DFT results

Task: estimate the DFT (LDA) result for a ReB2-type ruthenium diboride(10-10) slab in P63/mmc (film thickness 10.0 Å) (remark: doubtful).
Answer: density of states within about 0.2 eV of the Fermi level 0.376 states/eV per atom

Task: estimate the DFT-r2SCAN result for the (010) surface of Nb2TiC3 in C2/m (14.0 Å film).
Answer: density of states within about 0.2 eV of the Fermi level 0.344 states/eV per atom

Q: What does DFT-PBEsol give for a Mn1 N3 Sr1 Zr1(001) slab in P21/m (film thickness 14.6 Å)?
A: The density of states within about 0.2 eV of the Fermi level is 0.371 states/eV per atom, the spin polarisation near the Fermi level is -9.58 % and the largest spin moment on one atom is 0.963 μB.

Q: What does LDA (VWN) give for Hf1 Sc1 Te4 in P2/m?
A: The density of states within about 0.2 eV of the Fermi level is 0.372 states/eV per atom.

Q: What does r2SCAN+SOC give for an Al2 Ba1 Ge2 La1(11-20) slab in P-3m1 (film thickness 8.6 Å)?
A: The density of states within about 0.2 eV of the Fermi level is 0.429 states/eV per atom.

Task: estimate the MS0 result for an ordered InP0.25As0.75(11-20) slab in R-3m (film thickness 9.9 Å).
Answer: density of states within about 0.2 eV of the Fermi level 0.392 states/eV per atom

Task: estimate the DFT-r2SCAN result for a Co2 Er1 Si2(100) slab in I4/mmm (film thickness 3.8 Å).
Answer: density of states within about 0.2 eV of the Fermi level 0.951 states/eV per atom, spin polarisation near the Fermi level -35.38 % and largest spin moment on one atom 2.737 μB

Task: estimate the DFT-r2SCAN result for a (100) film of Ta2WMn (about 9 Å thick ({110} on the underlying cubic axes)).
Answer: density of states within about 0.2 eV of the Fermi level 0.758 states/eV per atom

Q: What does DFT-HSE06 give for the (001) surface of NbAu2 in I4/mmm (18.1 Å film)?
A: The density of states within about 0.2 eV of the Fermi level is 0.595 states/eV per atom.

Q: What does rVV10 give for an isolated sheet of S3 Ta1 Te1 W1 in Cm (2 ML)?
A: The density of states within about 0.2 eV of the Fermi level is 0.575 states/eV per atom.

Task: estimate the DFT-HSE06 result for an ordered Ba0.5Sr0.5PtGa(11-20) slab in P-3m1 (film thickness 10.9 Å).
Answer: density of states within about 0.2 eV of the Fermi level 0.396 states/eV per atom

Q: What does vdW-DF3-opt1 give for Al3 Ca3 Pt1 Sn2 in P-62m?
A: The density of states within about 0.2 eV of the Fermi level is 0.378 states/eV per atom.

Task: estimate the DFT-PBEsol result for an Au3 Pt2(10-11) slab in R-3m (film thickness 7.3 Å).
Answer: density of states within about 0.2 eV of the Fermi level 0.744 states/eV per atom

Q: What does DFT (LDA) give for an Au4 Lu1(100) slab in I4/m (film thickness 9.9 Å)?
A: The density of states within about 0.2 eV of the Fermi level is 0.384 states/eV per atom.

Q: What does WC give for a Cu3 Mg1 Zn2(10-10) slab in P63/mmc (film thickness 3.6 Å) (remark: doubtful)?
A: The density of states within about 0.2 eV of the Fermi level is 0.305 states/eV per atom.

Task: estimate the DFT-r2SCAN result for a Fe3 Ni5 Pt2(110) slab in P4/mmm (film thickness 7.3 Å).
Answer: density of states within about 0.2 eV of the Fermi level 0.887 states/eV per atom, spin polarisation near the Fermi level -63.54 % and largest spin moment on one atom 3.348 μB